1. ordered Hf0.5Ti0.5C (R-3m): r2SCAN+rVV10 formation energy per atom -1.0 eV per atom
2. Y6CoBi2 (P-62m), NM calculation: r2SCAN formation energy per atom -0.5 eV per atom
3. Be2Si2AsP3 (C2): HSEsol formation energy per atom -0.4 eV per atom
4. ordered In0.5Ga1.5O3 (Cm): r2SCAN formation energy per atom -2.0 eV per atom
5. MnRu16Si15 (Fm-3m): r2SCAN formation energy per atom -0.6 eV per atom
6. Cd2Ge2AsP3 (C2): r2SCAN formation energy per atom -0.2 eV per atom
7. Sr3GeO5 (P4/ncc): r2SCAN formation energy per atom -2.8 eV per atom
8. Ca3Rh7B2 (R-3m): r2SCAN formation energy per atom -0.5 eV per atom